compound; space group; method; remark; conduction-band effective mass [m_e]
KAg3ZrSe4; P-43m, cubic; HISS; -; 0.33
Sb2ZrO5; Cmc21, orthorhombic; DFT (PBEsol); -; 0.68
ordered NaGa0.5Al0.5O2; I-4, tetragonal; r2SCAN meta-GGA; -; 0.40
YAuOS; Cmme, orthorhombic; DFT-LDA; doubtful: the gap is so narrow that the bands may be inverted; 1.25
BaN6; Fddd, orthorhombic; DFT (PBEsol); -; 0.80
Ga5N2P3; R3m; HISS; doubtful: the gap is so narrow that the bands may be inverted; 0.13
TiHf2O6; P-31m, trigonal; WC; doubtful; 1.37
BaMgSe2; R3m, rhombohedral; MS2; -; 0.70
CaPbSeO6; P312, trigonal; HSE06 hybrid DFT; -; 0.41
CdGa4P4Se; R3m, rhombohedral; BEEF-vdW; -; 0.08
AgHfPO5; C2/c, monoclinic; HISS; -; 0.54
Na2CdSiSeTe3; Cm, monoclinic; r2SCAN meta-GGA; -; 0.19
PbTi2SnO6; Amm2, orthorhombic; DFT-LDA; doubtful; 1.21
Fr2AuScBr2Cl4; I4/mmm, tetragonal; r2SCAN meta-GGA; -; 0.52
YCuSTe; R-3m; DFT (PBEsol); -; 0.48
CaSn2S3; P-3m1, trigonal; TM; -; 0.22